Relaxed structures from a DFT study of N on As's site at the As core of the 90° Shockley partial in BAs (F-43m)

They can include metastable forms and reference structures, such as a clean host or a free molecule. Learned potentials proposed many of the starting structures, and made any amorphous part.

The defect in the dipole's cell (As287B288N, charge -1), relaxed in r2SCAN:
576
Lattice="16.5858 -16.6472 0.0114 18.557 16.6472 -0.0169 0 0 13.5337" pbc="T T T"
As 17.326 -14.206 0.015
B 19.24 -13.494 0.019
As 19.151 -11.421 0.014
B 15.226 -10.748 0.011
B 21.069 -10.697 0.011
As 9.276 -8.706 0.007
As 15.197 -8.664 0.011
As 21.041 -8.642 0.012
B 17.156 -7.968 0.014
As 17.178 -5.89 0.017
As 22.99 -5.903 0.013
B 7.26 -5.177 0.006
B 13.26 -5.181 0.009
B 19.14 -5.199 0.018
B 24.932 -5.244 0.03
As 24.969 -3.197 0.043
As 13.341 -3.091 0.013
As 19.224 -3.125 0.025
B 3.219 -2.432 0.018
B 15.354 -2.417 0.018
B 21.186 -2.439 0.024
As 21.375 -0.367 0.03
As 15.573 -0.339 0.031
B 17.557 0.348 0.02
B 23.347 0.28 0.005
B 0.988 0.353 0.022
As 23.707 2.335 0.007
As 17.792 2.422 0.018
As 6.492 2.493 0.004
As 12.064 2.558 0.026
B 19.781 3.113 0.019
B 14 3.182 0.013
As 14.076 5.235 0.009
As 19.89 5.189 0.012
B 16.021 5.905 0.008
B 21.874 5.868 0.013
As 16.053 7.966 0.003
As 21.908 7.954 0.006
B 23.878 8.642 0.005
B 12.183 8.672 -0.002
B 17.996 8.659 0.001
As 12.168 10.725 0.002
As 17.978 10.732 -0.006
As 23.863 10.742 -0.002
B 19.918 11.43 -0.005
As 19.84 13.508 -0.008
B 26.894 -2.537 0.108
As 2.99 -0.338 0.058
B 6.745 0.395 0.075
As 27.123 -0.524 0.346
B 11.605 0.573 0.301
B 9.951 0.567 0.994
As 29.406 -0.548 1.54
As 9.326 2.546 1.527
B 10.28 -5.132 1.647
As 10.305 -3.011 1.59
B 7.363 5.975 1.645
As 14.391 -14.223 1.69
B 16.323 -13.507 1.701
As 16.229 -11.433 1.701
As 22.039 -11.391 1.693
B 12.245 -10.798 1.698
B 18.167 -10.733 1.704
As 12.231 -8.684 1.694
As 18.134 -8.659 1.704
As 23.931 -8.64 1.682
B 8.29 -7.981 1.701
B 14.205 -7.976 1.704
B 20.075 -7.96 1.705
B 25.874 -7.992 1.698
As 25.873 -5.965 1.708
As 8.291 -5.851 1.691
As 14.227 -5.88 1.708
As 20.094 -5.894 1.709
B 27.802 -5.302 1.742
B 16.208 -5.197 1.711
B 22.041 -5.214 1.707
As 4.248 -3.107 1.711
As 16.292 -3.114 1.719
As 22.108 -3.148 1.715
B 29.692 -2.569 1.68
B 24.056 -2.489 1.732
B 6.204 -2.368 1.725
B 12.386 -2.355 1.687
B 18.278 -2.428 1.717
As 18.458 -0.35 1.725
As 24.19 -0.407 1.723
B 20.436 0.337 1.714
B 33.202 0.338 1.651
B 14.695 0.366 1.736
As 14.899 2.444 1.709
As 20.73 2.406 1.713
As 3.64 2.456 1.703
B 28.848 2.955 1.685
B 16.863 3.124 1.711
B 22.767 3.073 1.713
B 5.519 3.198 1.686
B 11.178 3.313 1.686
As 28.817 5.094 1.684
As 16.966 5.198 1.702
As 22.853 5.156 1.705
As 11.202 5.319 1.692
B 24.862 5.795 1.7
B 13.139 5.949 1.693
B 18.929 5.888 1.703
As 24.881 7.928 1.69
As 13.153 7.99 1.692
As 18.967 7.965 1.695
B 15.09 8.662 1.691
B 20.928 8.657 1.695
As 15.07 10.717 1.684
As 20.913 10.742 1.69
B 16.994 11.421 1.682
B 22.869 11.449 1.691
As 16.917 13.491 1.67
B 18.83 14.199 1.678
As 18.601 16.29 1.675
As 27.79 -3.274 1.772
As 12.73 -0.281 1.773
B 3.967 0.376 1.761
As 26.718 2.269 1.759
As 6.034 -0.266 1.863
B 26.158 0.244 1.949
As 9.847 -0.236 3.029
B 8.351 3.283 3.25
B 9.406 -2.301 3.29
As 32.276 -0.382 3.329
B 30.25 0.291 3.282
As 8.329 5.307 3.316
As 17.326 -14.205 3.393
B 19.239 -13.492 3.4
As 13.276 -11.458 3.387
As 19.148 -11.424 3.396
B 15.23 -10.748 3.392
B 21.069 -10.718 3.392
As 9.278 -8.697 3.392
As 15.199 -8.665 3.394
As 21.036 -8.66 3.394
B 11.247 -7.963 3.382
B 17.157 -7.971 3.396
B 22.968 -7.976 3.382
As 17.179 -5.892 3.4
As 22.971 -5.936 3.395
As 11.256 -5.842 3.368
B 24.913 -5.311 3.397
B 13.25 -5.164 3.4
B 19.139 -5.202 3.401
B 7.312 -5.12 3.393
As 24.923 -3.292 3.409
As 30.64 -3.205 3.382
As 13.309 -3.065 3.412
As 19.222 -3.129 3.406
As 7.3 -2.978 3.388
B 3.202 -2.435 3.392
B 15.337 -2.408 3.415
B 21.184 -2.446 3.408
As 21.341 -0.369 3.407
As 2.968 -0.341 3.403
B 23.294 0.293 3.4
B 0.988 0.354 3.373
B 11.789 0.398 3.448
B 17.551 0.35 3.438
As 17.795 2.424 3.408
As 23.709 2.353 3.43
As 29.962 2.366 3.355
As 12.025 2.488 3.375
As 6.469 2.56 3.393
B 13.974 3.148 3.396
B 19.787 3.113 3.406
B 31.918 3.109 3.362
As 25.841 5.108 3.426
As 14.061 5.218 3.388
As 19.895 5.192 3.396
B 27.835 5.822 3.386
B 16.013 5.892 3.39
B 21.882 5.872 3.396
B 10.25 5.977 3.378
As 10.251 8.002 3.388
As 16.047 7.957 3.383
As 21.917 7.963 3.387
B 12.196 8.646 3.394
B 17.991 8.654 3.384
B 23.896 8.652 3.384
As 12.189 10.677 3.404
As 17.973 10.727 3.375
As 23.892 10.772 3.378
B 14.104 11.387 3.383
B 19.912 11.425 3.377
As 19.831 13.503 3.369
B 15.94 14.181 3.361
B 26.823 -2.598 3.49
As 15.548 -0.332 3.458
B 25.808 2.995 3.461
B 6.926 0.565 3.691
As 26.497 -0.602 3.801
B 8.57 0.559 4.401
As 9.189 2.528 4.929
As 10.292 -3.009 5.041
As 24.235 -0.562 4.984
As 29.487 -0.418 5.021
B 33.235 0.341 5.025
B 7.37 5.962 5.033
As 18.637 16.293 5.049
As 14.392 -14.223 5.074
B 16.325 -13.509 5.085
As 16.229 -11.434 5.086
As 22.036 -11.383 5.092
B 12.277 -10.758 5.081
B 18.167 -10.735 5.088
As 12.25 -8.662 5.075
As 18.131 -8.662 5.089
As 23.936 -8.643 5.07
B 8.29 -7.98 5.087
B 14.218 -7.964 5.085
B 20.072 -7.969 5.087
B 25.873 -7.978 5.09
As 8.291 -5.854 5.082
As 14.237 -5.875 5.086
As 20.087 -5.907 5.093
As 25.874 -5.947 5.1
B 27.814 -5.306 5.108
B 16.217 -5.194 5.092
B 22.03 -5.237 5.089
B 10.274 -5.132 5.065
As 27.802 -3.281 5.129
As 22.084 -3.187 5.098
As 4.227 -3.124 5.077
As 16.306 -3.115 5.097
B 24.023 -2.577 5.095
B 29.667 -2.511 5.063
B 6.163 -2.371 5.077
B 18.293 -2.426 5.101
B 12.337 -2.349 5.125
As 18.5 -0.351 5.118
B 20.485 0.341 5.115
B 3.845 0.371 5.111
As 26.987 2.329 5.146
As 14.883 2.444 5.099
As 20.735 2.412 5.103
As 3.635 2.462 5.083
B 16.856 3.121 5.095
B 22.757 3.084 5.106
B 28.953 3.072 5.079
B 5.521 3.217 5.089
B 11.128 3.184 5.063
As 11.174 5.246 5.067
As 16.963 5.197 5.086
As 22.851 5.168 5.094
As 28.876 5.16 5.073
B 24.852 5.831 5.103
B 13.12 5.909 5.082
B 18.928 5.885 5.085
As 24.876 7.946 5.086
As 13.146 7.96 5.085
As 18.966 7.962 5.077
B 15.087 8.64 5.074
B 20.926 8.652 5.077
As 15.076 10.695 5.065
As 20.908 10.736 5.069
B 16.997 11.416 5.065
B 22.861 11.437 5.068
As 16.93 13.49 5.052
B 18.844 14.199 5.06
As 5.799 -0.286 5.167
As 12.496 -0.257 5.249
B 14.575 0.373 5.159
B 27.536 0.293 5.289
As 8.675 -0.265 6.405
As 30.655 -3.223 6.737
B 9.138 -2.33 6.665
As 32.365 -0.378 6.724
B 30.423 0.295 6.681
B 8.347 3.264 6.663
As 8.321 5.294 6.721
B 14.111 11.376 6.749
B 15.954 14.177 6.739
As 17.33 -14.205 6.78
B 19.242 -13.494 6.785
As 13.285 -11.449 6.775
As 19.153 -11.42 6.781
B 15.236 -10.741 6.78
B 21.07 -10.697 6.779
As 9.282 -8.693 6.779
As 15.202 -8.657 6.78
As 21.042 -8.641 6.78
B 11.254 -7.972 6.765
B 17.16 -7.965 6.782
B 22.979 -7.952 6.766
As 11.271 -5.861 6.75
As 17.182 -5.886 6.786
As 22.992 -5.903 6.781
B 7.26 -5.175 6.773
B 13.263 -5.178 6.778
B 19.146 -5.198 6.787
B 24.938 -5.244 6.793
As 24.976 -3.195 6.813
As 7.192 -3.08 6.766
As 13.343 -3.088 6.782
As 19.232 -3.122 6.793
B 26.932 -2.587 6.835
B 3.221 -2.432 6.783
B 15.357 -2.415 6.788
B 21.204 -2.446 6.793
As 21.462 -0.378 6.778
As 2.994 -0.338 6.824
As 15.579 -0.338 6.804
B 17.568 0.349 6.797
B 23.531 0.291 6.789
B 0.997 0.353 6.787
B 6.742 0.395 6.841
As 17.796 2.423 6.789
As 23.765 2.354 6.772
As 29.997 2.363 6.765
As 6.49 2.493 6.772
As 12.062 2.558 6.795
B 25.844 2.95 6.815
B 19.786 3.112 6.791
B 31.937 3.12 6.763
B 13.998 3.183 6.783
As 25.858 5.094 6.789
As 14.075 5.235 6.778
As 19.891 5.189 6.781
B 27.841 5.826 6.767
B 16.02 5.904 6.775
B 21.875 5.868 6.782
B 10.248 5.961 6.757
As 10.25 7.996 6.766
As 16.054 7.965 6.769
As 21.908 7.956 6.773
B 23.877 8.648 6.772
B 12.192 8.652 6.779
B 17.997 8.659 6.767
As 12.184 10.693 6.791
As 17.98 10.731 6.76
As 23.862 10.746 6.764
B 19.919 11.43 6.762
As 19.842 13.508 6.758
As 27.223 -0.595 7.127
B 11.603 0.573 7.069
B 9.949 0.567 7.762
As 29.514 -0.559 8.279
As 9.325 2.546 8.295
B 10.281 -5.13 8.415
As 10.305 -3.009 8.357
B 29.728 -2.58 8.431
B 33.244 0.341 8.429
B 7.365 5.984 8.415
B 16.999 11.418 8.45
As 16.925 13.486 8.438
B 18.837 14.198 8.446
As 18.625 16.291 8.449
As 14.413 -14.22 8.462
B 16.337 -13.502 8.471
As 16.236 -11.429 8.471
As 22.042 -11.386 8.462
B 12.254 -10.793 8.467
B 18.173 -10.728 8.472
As 12.235 -8.68 8.463
As 18.139 -8.654 8.473
As 23.936 -8.627 8.453
B 8.291 -7.974 8.471
B 14.209 -7.973 8.472
B 20.081 -7.953 8.473
B 25.876 -7.971 8.471
As 14.23 -5.876 8.476
As 20.104 -5.888 8.479
As 25.879 -5.933 8.487
As 8.292 -5.846 8.46
B 27.809 -5.284 8.512
B 16.213 -5.193 8.479
B 22.052 -5.201 8.476
As 27.814 -3.248 8.546
As 4.247 -3.105 8.479
As 16.301 -3.111 8.486
As 22.126 -3.139 8.487
B 24.071 -2.475 8.502
B 6.203 -2.367 8.493
B 12.386 -2.354 8.454
B 18.293 -2.425 8.487
As 18.505 -0.352 8.487
As 12.729 -0.281 8.54
B 20.521 0.334 8.487
B 3.967 0.377 8.53
B 14.694 0.366 8.503
As 14.899 2.444 8.476
As 20.753 2.406 8.476
As 3.641 2.459 8.471
B 28.875 2.958 8.465
B 16.862 3.125 8.478
B 22.787 3.065 8.481
B 5.52 3.202 8.454
B 11.177 3.312 8.455
As 28.829 5.099 8.455
As 16.965 5.199 8.469
As 22.86 5.157 8.469
As 11.202 5.318 8.463
B 24.86 5.826 8.474
B 13.14 5.945 8.467
B 18.928 5.889 8.469
As 24.878 7.945 8.461
As 13.157 7.985 8.471
As 18.967 7.966 8.462
B 15.093 8.658 8.459
B 20.927 8.658 8.462
As 15.076 10.712 8.452
As 20.913 10.743 8.457
B 22.868 11.451 8.458
As 24.321 -0.424 8.555
As 6.034 -0.265 8.631
As 26.769 2.218 8.564
B 26.343 0.06 8.873
As 9.846 -0.236 9.796
B 30.283 0.283 10.041
B 8.35 3.286 10.018
B 11.246 -7.964 10.149
As 11.257 -5.842 10.135
As 30.65 -3.214 10.149
B 9.405 -2.3 10.057
N 26.923 -0.656 10.11
As 32.298 -0.387 10.089
As 29.984 2.356 10.122
As 12.025 2.486 10.142
B 31.931 3.106 10.13
As 8.33 5.311 10.084
B 27.832 5.821 10.15
B 10.25 5.984 10.146
As 17.975 10.727 10.144
As 23.89 10.777 10.147
B 14.109 11.385 10.147
B 19.913 11.425 10.145
As 19.831 13.502 10.139
B 15.948 14.177 10.127
As 17.333 -14.202 10.164
B 19.244 -13.486 10.17
As 13.279 -11.461 10.155
As 19.155 -11.415 10.164
B 15.232 -10.747 10.16
B 21.077 -10.703 10.16
As 9.279 -8.697 10.159
As 15.202 -8.664 10.162
As 21.05 -8.639 10.162
B 17.16 -7.967 10.164
B 22.986 -7.938 10.151
As 17.185 -5.889 10.167
As 23.005 -5.88 10.167
B 13.25 -5.164 10.167
B 19.147 -5.194 10.17
B 24.954 -5.202 10.172
B 7.311 -5.117 10.161
As 13.31 -3.065 10.178
As 19.24 -3.12 10.176
As 24.998 -3.134 10.195
As 7.3 -2.977 10.156
B 3.202 -2.435 10.162
B 15.34 -2.408 10.18
B 21.208 -2.434 10.183
B 26.892 -2.232 10.178
As 21.427 -0.363 10.196
As 2.973 -0.34 10.176
As 15.555 -0.333 10.216
B 17.565 0.35 10.191
B 0.996 0.356 10.15
B 11.788 0.398 10.214
As 17.799 2.424 10.169
As 23.729 2.354 10.196
As 6.47 2.563 10.161
B 25.803 3.011 10.2
B 13.975 3.147 10.163
B 19.791 3.111 10.165
As 25.84 5.115 10.176
As 14.062 5.215 10.158
As 19.895 5.191 10.159
B 16.013 5.892 10.158
B 21.881 5.871 10.159
As 10.251 8.012 10.157
As 16.048 7.958 10.152
As 21.916 7.964 10.152
B 12.192 8.661 10.165
B 17.992 8.654 10.152
B 23.893 8.661 10.152
As 12.183 10.7 10.177
B 23.42 0.284 10.251
B 6.926 0.566 10.459
B 27.444 0.108 11.217
B 8.57 0.56 11.168
As 29.418 -0.459 11.724
As 9.19 2.528 11.695
As 14.39 -14.226 11.844
B 12.26 -10.781 11.844
As 12.24 -8.676 11.84
As 23.94 -8.63 11.836
As 8.291 -5.855 11.849
B 10.274 -5.133 11.832
As 4.227 -3.124 11.846
As 10.292 -3.01 11.807
B 29.676 -2.517 11.821
B 6.163 -2.37 11.846
B 33.219 0.338 11.8
As 26.934 2.188 11.772
B 28.909 3.007 11.818
B 11.128 3.185 11.829
As 28.851 5.119 11.832
As 11.175 5.247 11.831
B 13.12 5.912 11.848
B 7.372 5.972 11.799
As 24.874 7.945 11.848
As 13.144 7.966 11.85
As 18.966 7.962 11.844
B 15.086 8.644 11.842
B 20.926 8.651 11.844
As 15.073 10.699 11.835
As 20.908 10.735 11.837
B 16.995 11.417 11.834
B 22.861 11.438 11.837
As 16.924 13.49 11.826
B 18.84 14.199 11.831
As 18.628 16.292 11.821
B 16.323 -13.51 11.855
As 16.229 -11.435 11.854
As 22.039 -11.378 11.859
B 18.167 -10.732 11.856
As 18.135 -8.659 11.856
B 8.288 -7.982 11.852
B 14.211 -7.972 11.851
B 20.076 -7.959 11.854
B 25.875 -7.954 11.852
As 14.233 -5.88 11.852
As 20.098 -5.895 11.86
As 25.874 -5.915 11.862
B 16.215 -5.196 11.857
B 22.041 -5.207 11.86
B 27.788 -5.218 11.851
As 22.122 -3.152 11.875
As 16.305 -3.117 11.862
As 27.767 -3.149 11.868
B 24.052 -2.471 11.892
B 18.292 -2.425 11.864
B 12.337 -2.35 11.89
As 24.389 -0.453 11.945
As 18.497 -0.35 11.871
As 5.8 -0.285 11.936
B 20.475 0.34 11.868
B 3.847 0.373 11.883
B 14.576 0.372 11.92
As 14.884 2.442 11.863
As 20.731 2.411 11.862
As 3.637 2.465 11.852
B 16.858 3.12 11.857
B 22.749 3.086 11.864
B 5.523 3.221 11.856
As 16.964 5.196 11.851
As 22.848 5.167 11.856
B 24.848 5.832 11.855
B 18.929 5.884 11.85
As 12.497 -0.258 12.012
As 8.677 -0.265 13.172
B 9.139 -2.33 13.431
B 30.316 0.277 13.436
B 8.348 3.264 13.428
As 13.271 -11.461 13.539
B 11.248 -7.98 13.53
B 22.976 -7.952 13.532
As 11.268 -5.867 13.515
As 30.635 -3.215 13.513
As 7.193 -3.082 13.533
As 32.298 -0.379 13.477
As 29.954 2.344 13.518
B 25.802 2.898 13.521
B 31.908 3.106 13.523
As 25.848 5.061 13.519
As 8.322 5.295 13.485
B 27.828 5.807 13.523
B 10.249 5.963 13.518
As 10.249 7.998 13.524
B 14.102 11.387 13.516
B 15.935 14.181 13.509
